First-principles data

Ge3C in P-4m2 by PW91 → average DOS within approximately ±0.2 eV of the Fermi level 0.102 states/eV per atom
AlNiO<sub>6</sub>Y<sub>2</sub> in R-3, under biaxial strain of -2% in the (0001) plane by DFT (PBEsol) → a 5.216 Å, c-axis lattice parameter 12.67 Å, crystallographic density D<sub>x</sub> 5.999 g/cm³, average nearest-neighbor distance 1.935 Å, minimum first-shell coordination distance d<sub>min</sub> of Y 2.200 Å, longest center-to-vertex distance in the Y coordination polyhedron 2.200 Å
MnW in Cmmm by LAK → net magnetic moment μ 1.14 μ_B/atom
Au<sub>4</sub>BaBi<sub>2</sub> in R-3m, under biaxial strain of -2% in the (0001) plane by DFT (PBE) → perpendicular strain ε<sub>⊥</sub> along the (0001) normal 3.025 %